Computed values

dissociation of adsorbed C6H6 into adsorbed cyclo[CCHCHCHCHCH] and adsorbed H on Ni(111)
functional: rev-vdW-DF2
remark: not checked against measurements
ΔE of reaction with adsorbates at infinite separation: 0.74 eV

4H-carborundum, point defect Ta_{Si}, at a cubic (k) Si lattice site, total spin moment 0 μB in the +1 charge state and 1 μB in the 0 charge state
functional: r2SCAN + one-dimensional multiphonon theory with HSE06 coupling
remark: from an extrapolated curve; other routes probably dominate; depends on where the coupling is taken; such values missed their lab check badly, and real capture can be far faster
direct nonradiative multiphonon electron capture cross section at T = 300 K, initial charge state +1: 1.2e-16 cm²

[Cr(C2H6O7P2)(H2O)4]⁺(aq), octahedral, quartet, ligand bound by 2 phosphoryl O, protonated at alcohol O and phosphoryl O ×2; ligand, in any protonation state: 1-hydroxyethane-1,1-diphosphonate
functional: ωB97M-V/SMD//B3LYP-D4 with no outer waters
lowest Wiberg bond order from Cr to the ligand's phosphoryl O: 0.48
highest Wiberg bond order from Cr to the ligand's phosphoryl O: 0.49
smallest Wiberg bond order among the Cr–OH2 bonds: 0.30
max Wiberg BO for Cr–aqua bonds: 0.35

SiF(CH3)3* → Si(CH3)3* + F* on Ir(111)
functional: r2SCAN+rVV10//rev-vdW-DF2
remark: not checked against measurements
ΔE of reaction with adsorbates at infinite separation: 0.52 eV

(111) surface of silicon with every outermost atom terminated by a single hydrogen atom, etch step (*Si)SiHCl2 + HCl(g) → *SiH + SiHCl3(g) (HCl breaking the last Si-Si back bond), simulation cell of 1.15 nm²
functional: transition-state theory on RPBE//r2SCAN+rVV10
remark: r2SCAN+rVV10 missed its lab check on barriers
log₁₀ of the barrier-crossing rate (s⁻¹ per free site) from the gas phase at 25 °C and 1 Torr: -27.3
log₁₀ of the barrier-crossing rate (s⁻¹ per free site) from the gas phase at 250 °C and 1 Torr: -14.5
log₁₀ of the barrier-crossing rate (s⁻¹ per free site) from the gas phase at 600 °C and 1 Torr: -7.5

GaSb [F-43m], Y on Ga's site at the antiphase boundary on (110), charge 0, relative to its site in the bulk
functional: PBEsol on rescaled r2SCAN geometries (VASP)
remark: not checked against measurements
site energy at 1.0 Å from the fault center with 1 Ga and 3 Sb neighbors: 0.546 eV
site energy at 3.3 Å from the fault center with 4 Sb neighbors: -0.060 eV

gaseous SeO3⁻, doublet, anion of: selenium trioxide
functional: ωB97X-D3(BJ)
harmonic wave number ν̃ of vibration 1 of 6 in order of increasing energy: 347 cm⁻¹
harmonic wave number ν̃ of vibration 2 of 6 in order of increasing energy: 347 cm⁻¹
harmonic wave number ν̃ of vibration 3 of 6 in order of increasing energy: 374 cm⁻¹
harmonic wave number ν̃ of vibration 4 of 6 in order of increasing energy: 876 cm⁻¹
harmonic wave number ν̃ of vibration 5 of 6 in order of increasing energy: 893 cm⁻¹
harmonic wave number ν̃ of vibration 6 of 6 in order of increasing energy: 893 cm⁻¹

NbF3* → NbF2* + F* on the Si-terminated NbSi2(10-12) surface
functional: harmonic transition-state theory on r2SCAN+rVV10//rev-vdW-DF2
remark: the same calculation in rev-vdW-DF2 missed its lab check on barriers; the surface itself rearranges; no saddle, as the path falls straight to the products
log₁₀ of the forward rate constant kf (s⁻¹) at 200 °C: 10.3
log₁₀ of the forward rate constant kf (s⁻¹) at 300 °C: 10.7
log₁₀ of the forward rate constant kf (s⁻¹) at 400 °C: 11.0
log10 of the reverse rate constant in s⁻¹ at 300 °C, per site at unit coverages: 8.4